Q: What does DFT (r2SCAN) give for Ni1 Ta1 [P4/nmm]?
A: The density of states N(E) averaged over approximately EF ± 0.2 eV is 0.503 states/eV per atom and the Fermi velocity averaged over the Fermi surface is 4.559 10⁵ m/s.

Q: What does MS-B86bl give for Sc2TaB2 [C2/c] (remark: doubtful: it includes the strain energy of another functional's geometry)?
A: The formation enthalpy is -0.19 eV/atom.

Task: estimate the DFT (r2SCAN) result for LaScSe2 [R-3m].
Answer: a-axis length 4.027 angstrom, c 20.63 angstrom, calculated density 5.875 g cm⁻³, average nearest-neighbor distance ⟨dNN⟩ 2.827 angstrom and closest atom–atom distance 2.756 angstrom

Task: estimate the hybrid DFT (HSE06) result for the Zn_{In} defect (site 1 of 2) in Al5 As7 In2 [R3m] (1 in 6) (remark: doubtful).
Answer: cell spin magnetic moment 0.000 μB and maximum local spin moment 0.000 μB

Q: What does PET-OMAD-S (machine-learned potential) give for Al2 Nb1 Ti1 [P4/mmm]?
A: The volume per atom is 16.1 Å^3/atom.

Q: What does hybrid DFT (HSE06) give for the Sb_{Pd} defect (4-fold site) in palladium silicide [P31m] (1 in 18)?
A: The substitutional energy is 4.08 eV.

Q: What does DFT (PBEsol) give for the (11-20) surface of MgPbS2 [R-3m] (3.9 Å film)?
A: The E_vac − E_CBM is 2.73 eV.

Task: estimate the MACE-MPA-0 (machine-learned potential) result for Mn3 Ta1 V2 [P4/mmm].
Answer: lowest optical-branch frequency at the BZ center (negative for an imaginary mode) 94.36 cm^-1

Q: What does HSE06+D3(BJ) give for Hf3 S5 Se3 Ti1 [Cm]?
A: The average electron effective mass is 0.66 m0.

Task: estimate the hybrid DFT (HSE06) result for Ag3 Au2 La4 [P-3m1] (remark: doubtful: it includes the strain energy of another functional's geometry).
Answer: formation enthalpy -0.47 eV/atom

Q: What does DFT (PBEsol) give for LaCuIn2 [Cmcm]?
A: The density of states N(E) averaged over approximately EF ± 0.2 eV is 0.410 states/eV per atom, the Voigt–Reuss–Hill shear modulus is 25.16 GPa, the Hill-averaged Young's modulus is 67.38 GPa, the Poisson's ratio from the Hill-averaged bulk and shear moduli is 0.339, the polycrystalline longitudinal sound velocity is 3.614 km s⁻¹ and the aggregate shear-wave velocity VS is 1.782 km s⁻¹.

Task: estimate the hybrid DFT (HSE06) result for the Br_{N} defect in ruthenium dinitride [Pnnm] (1 in 16).
Answer: density of states N(E) averaged over approximately EF ± 0.4 eV 0.141 states/eV per atom